Simulation summary

crystal & symmetry & case & theory & remark & result \\
\hline
RbAuSe (rubidium gold selenide) & Cmcm, No. 63 & neutral vacant rubidium site, 24-atom supercell at +1.5% (001) epitaxial strain & LDA & doubtful: the moment doesn't fit the electron count, so bands are partly filled on this k-mesh & total magnetic moment per cell 0.711 Bohr magnetons; max. atomic spin moment m_s 0.094 Bohr magnetons \\
Li3AgBe4P4 & I4mm & neutral P vacancy (site 1 of 3), 24-atom cell & PBE & - & total magnetic moment per cell 0.921 Bohr magnetons; max. atomic spin moment m_s 0.080 Bohr magnetons \\
A15 V3Al & - & substitutional silicon on the aluminum site, site fraction 1/8 & r2SCAN+rVV10 & - & total magnetic moment per cell 12.76 Bohr magnetons; max. atomic spin moment m_s 0.515 Bohr magnetons \\
SrCaF4 & P4/mmm & Lu substituting for Ca, 1 in 4 & PBE & doubtful & total magnetic moment per cell 0.111 Bohr magnetons; max. atomic spin moment m_s 0.003 Bohr magnetons \\
Ga3Al2Sb5 (gallium aluminum antimonide) & Cm, No. 8 & neutral vacant gallium site (site 2 of 3), simulation box of 30 atoms & PBEsol+D3(BJ) & doubtful & total magnetic moment per cell 0.935 Bohr magnetons \\
diamond (C) & - & neutral interstitial carbon, simulation box of 54 atoms & PBE & doubtful & total magnetic moment per cell 0.000 Bohr magnetons \\
SnO2 (tin oxide) & - & substitutional phosphorus on the oxygen site in a sheet, x_P = 7.14% & r²SCAN & - & total magnetic moment per cell 1 Bohr magnetons; max. atomic spin moment m_s 0.326 Bohr magnetons \\
CaMg3H8 (calcium magnesium hydride) & Immm, No. 71 & substitutional gallium on the magnesium site (site 1 of 2), site fraction 1/6 & PBEsol & doubtful: it relaxed to a cell whose proportions differ from the given one's by over 8% & total magnetic moment per cell 0.480 Bohr magnetons; max. atomic spin moment m_s 0.078 Bohr magnetons \\